Computed values

1. OH⁻-mediated In–N bond scission in the InN model cluster InCl₂(H₂O)-NH₂ in water, hydrolysis in 1 M etchant with 3 extra explicit solvent waters: ωB97M-V/SMD//B3LYP-D4 (remark: this method missed its lab check; includes the metal's uptake of water; the metal may hold too few waters) electronic energy of the post-reaction complex with respect to the separated reactants -93.4 kJ/mol
2. aqueous cleavage of the Ge-Ge bond of Ge(OGeH3)3-GeH3 (a cluster model of germanium under its native oxide) by HF, 1 M etchant, 3 more waters treated explicitly, associative channel: ωB97M-V/SMD//B3LYP-D4 (remark: this method missed its lab check) electronic energy of the post-reaction complex with respect to the separated reactants -45.5 kJ/mol
3. aqueous Si-N bond scission in SiF₃-NHSiF₃ (a cluster representing silicon nitride) by HF in the presence of H₃O⁺, 3 additional explicit water molecules, 1 M preassociated etchant, associative pathway: ωB97M-V/SMD//B3LYP-D4 (remark: this method missed its lab check; a structure keeps a stray imaginary mode) electronic energy of the post-reaction complex with respect to the separated reactants -120.9 kJ/mol
4. acid hydrolysis of the Ge–O bond in Ge(OH)₃-OSiH₃ (a cluster model of SiGe oxide) with aqueous H₃O⁺, 1 extra explicit H2O, 1 M etchant, associative mechanism: ωB97M-V/SMD//B3LYP-D4 (remark: this method missed its lab check; with so few waters the separated reactants lie too high, so the etchant seems too reactive) electronic energy of the post-reaction complex with respect to the separated reactants -23.6 kJ/mol